First-principles data

According to PBEsol, Nb2Co2GeSi (Pmc2_1) (at 4 GPa) has a calculated Eg of 0.00 eV. At the rigid-ion Morse (force field) level, orthoenstatite-type magnesium metagermanate (-0.75% biaxial strain in the (001) plane) shows a lowest zone-center optical phonon frequency (negative if imaginary) of 47.13 cm-1. At the HSE06 level, In5GaP5Sb (Pmm2) shows a calculated lowest direct band-gap energy E_dir of 0.776 eV. At the MGGAC level, tantalum chromium aluminum carbide (Ta2Cr2AlC3) (P6_3/mmc) (+0.5% biaxial strain in the (0001) plane) shows a net spin moment of 0.39 μB per atom.